52.2°-misoriented bicrystal of CsCl-type RhAl with Al replaced by Rh at the asymmetric Σ75 (3 $\bar{4}$ 0)/(2 $\bar{1}$1 10) interface, most stable configuration found, antisite areal density 3.01 nm⁻² by r2SCAN (remark: not checked against measurements) => mean energy of segregation per antisite defect from a substitutional lattice site in bulk RhAl (negative if exothermic) -1.41 eV